Simulation summary

We ran hybrid DFT (HSE06) on interstitial O near the interface of Al2O3 on cation-terminated In0.5Ga0.5As(001) (5.8 Å into the amorphous Al2O3 from interface 1, the upper cation-terminated (001) face of In0.5Ga0.5As against Al2O3, bonded to 2 Al + 1 O at charge 0, bonded to 3 Al at charge -2) (remark: one site in one model; one charge is only metastable; includes a wider rearrangement of the stack; not converged with the cell's size; this method missed its lab check) and found that its (0/-2) charge transition level above the VBM of In₀.₅Ga₀.₅As is -0.86 eV, its trap level (0/-2) below EC of In₀.₅Ga₀.₅As is 1.38 eV, its defect level (0/-2) above EV of a-Al₂O₃ is 1.25 eV and its energy from the 0/-2 transition level up to the amorphous Al₂O₃ CBM is 4.19 eV.
We ran TASK on a P vacancy with added H near the interface of pseudomorphic In₀.₅Ga₀.₅As on InP(001) (in the InP, 2.3 Å away from interface 1) (remark: one site in one model; the same calculation in HSE06 missed its lab check) and found that its (+2/0) charge transition level above the VBM of In₀.₅Ga₀.₅As is 0.12 eV.